Simulation summary

## Ba2TiNbO6 (P4/mmm, no. 123)
r2SCAN+rVV10 results
electronic density of states near the Fermi level (within about 0.2 eV): 0.213 states/eV per atom

## MgCd3Ga5 (Fmm2, no. 42), +3.6% shear, axes [100] and [001]
r²SCAN results
electronic density of states near the Fermi level (within about 0.2 eV): 0.347 states/eV per atom
ΔE vs. the undeformed cell: 0.883 meV atom⁻¹
σ_shear: 0.422 GPa

## Pd2AuTe6 (P-31m), -2.4% biaxial strain in the (0001) plane
vdW-DF results
remark: doubtful
electronic density of states near the Fermi level (within about 0.2 eV): 0.525 states/eV per atom

## Nb
rev-vdW-DF2 results
electronic density of states near the Fermi level (within about 0.2 eV): 1.585 states/eV per atom
Fermi velocity averaged over the Fermi surface: 5.425 10⁵ m/s

## BaAg2AlS4 (I-42m, no. 121)
vdW-DF-cx results
electronic density of states near the Fermi level (within about 0.2 eV): 0.404 states/eV per atom

## Fe5Ir4 (I4/mmm, no. 139)
r²SCAN results
remark: not the ground state
electronic density of states near the Fermi level (within about 0.2 eV): 0.913 states/eV per atom
spin polarization near the Fermi level: -6.34 %
maximum site-projected spin moment: 2.843 Bohr magnetons

## WC-type ZrTe, uniaxial strain ∥ [1-100]: -1.5%
PBEsol results
electronic density of states near the Fermi level (within about 0.2 eV): 0.155 states/eV per atom
Fermi velocity averaged over the Fermi surface: 3.134 10⁵ m/s
ΔE vs. the undeformed cell: 1.583 meV atom⁻¹
tension-positive uniaxial stress: -1.504 GPa

## Pt2AgAuGa4 (Pm, no. 6)
HSE12s results
electronic density of states near the Fermi level (within about 0.2 eV): 0.216 states/eV per atom